Task: estimate the ωB97M-V/SMD//B3LYP-D4 result for the first transition state, in aqueous solution, for Si-O bond cleavage in the low-k SiOCH model cluster Si(CH₃)(OH)₂-OSiH₃ by H₃PO₄ (6 further explicit waters, etchant at 1 mol/L, associative path; at this point: Si-O forms and 2 H transfers).
Answer: WBI of the Si–O bond to the leaving group 0.43, IAO partial charge of the central Si 1.76 e, IAO partial charge of the leaving oxygen atom -0.92 e and Wiberg index of the developing Si···O bond 0.45

Q: What does ωB97M-V/SMD//B3LYP-D4 give for TS4 of Si-O bond breaking in SiF₃-OSi(OH)₃ (SiO₂ cluster model) by HF in water (4 further explicit waters, etchant at 1 mol/L, associative path; at this point: Si-O breaks)?
A: The WBI of the Si–O bond to the leaving group is 0.04, the IAO partial charge of the central Si is 2.06 e and the IAO partial charge of the leaving oxygen atom is -0.92 e.

Task: estimate the ωB97M-V/SMD//B3LYP-D4 result for the first intermediate in the aqueous cleavage of the Si-O bond of Si(OH)3-OC2H5 (a cluster model of deposited SiO2) by HF (3 further explicit waters, etchant at 1 mol/L, associative path; at this point: adduct).
Answer: WBI of the Si–O bond to the leaving group 0.55, IAO partial charge of the central Si 1.90 e, IAO partial charge of the leaving oxygen atom -0.75 e and Wiberg bond order (WBO) of the new silicon–fluorine bond 0.47

Task: estimate the ωB97M-V/SMD//B3LYP-D4 result for the first transition state in the aqueous cleavage of the Si-O bond of SiF3-OSiH3 (a cluster model of SiO2) by NH2OH (by its O) (3 further explicit waters, etchant at 1 mol/L, associative path; at this point: Si-O forms).
Answer: WBI of the Si–O bond to the leaving group 0.76, IAO partial charge of the central Si 2.07 e, IAO partial charge of the leaving oxygen atom -1.02 e and Wiberg index of the developing Si···O bond 0.23

Q: What does ωB97M-V/SMD//B3LYP-D4 give for the first transition state in the aqueous cleavage of the Si-O bond of SiH(SiH3)2-OH (a cluster model of silicon) by water (3 further explicit waters, in pure water, associative path; at this point: Si-O forms and 2 H transfers)?
A: The WBI of the Si–O bond to the leaving group is 0.62, the IAO partial charge of the central Si is 0.80 e, the IAO partial charge of the leaving oxygen atom is -0.87 e and the Wiberg index of the developing Si···O bond is 0.43.

Q: What does ωB97M-V/SMD//B3LYP-D4 give for the second intermediate in the aqueous cleavage of the Si-O bond of Si(OH)3-OC2H5 (a cluster model of deposited SiO2) by HF (3 further explicit waters, etchant at 1 mol/L, associative path; at this point: adduct)?
A: The WBI of the Si–O bond to the leaving group is 0.40, the IAO partial charge of the central Si is 1.92 e, the IAO partial charge of the leaving oxygen atom is -0.58 e and the Wiberg bond order (WBO) of the new silicon–fluorine bond is 0.52.

Task: estimate the ωB97M-V/SMD//B3LYP-D4 result for the first transition state in the aqueous cleavage of the Si-O bond of Si(OH)2-O in the ring Si(OH)2O(SiH2O) (a cluster model of strained SiO2) by H2F3⁻ (3 further explicit waters, etchant at 1 mol/L, associative path; at this point: Si-F forms).
Answer: WBI of the Si–O bond to the leaving group 0.61, IAO partial charge of the central Si 1.91 e, IAO partial charge of the leaving oxygen atom -1.06 e and Wiberg index of the developing Si···F bond 0.14